Calculated properties

compound, space group, case, functional, remark, result
monoclinic zirconia, "P2₁/c, no. 14", "Ta_Zr-Al_Zr associate, charge state -1, total spin 1/2, approximate point group C1", r2SCAN on HSE06 geometries, -, total net spin on aluminum atoms 0.00 electrons; total net spin on oxygen atoms 0.25 electrons; total net spin on tantalum atoms 0.54 electrons; total net spin on zirconium atoms 0.20 electrons
aluminum nitride, -, "V_N-S_N associate, charge state +1, total spin 1/2, approximate point group C1", DD-PBE0 on HSE06 geometries, -, total net spin on aluminum atoms 0.71 electrons; total net spin on nitrogen atoms 0.28 electrons; total net spin on sulfur atoms 0.01 electrons
rutile germanium dioxide, "P4₂/mnm, no. 136", "Al_Ge-Al_Ge associate, charge state -1, total spin 1/2, point group approx. Cs", PBEsol on HSE06 geometries, -, total net spin on aluminum atoms -0.01 electrons; total net spin on germanium atoms -0.03 electrons; total net spin on oxygen atoms 1.03 electrons
alpha-alumina, -, "Ca_Al-C_O associate, charge state 0, total spin 1/2, approximate point group C1", DD-PBE0 on HSE06 geometries, this charge is never the stable one, total net spin on aluminum atoms 0.10 electrons; total net spin on carbon atoms 0.65 electrons; total net spin on calcium atoms 0.01 electrons; total net spin on oxygen atoms 0.24 electrons
rutile tin dioxide, -, "Sb_Sn-Al_Sn associate, charge state +1, total spin 1/2, approximate point group C1", PBEsol on HSE06 geometries, -, total net spin on aluminum atoms -0.01 electrons; total net spin on oxygen atoms 1.03 electrons; total net spin on antimony atoms 0.00 electrons; total net spin on tin atoms -0.03 electrons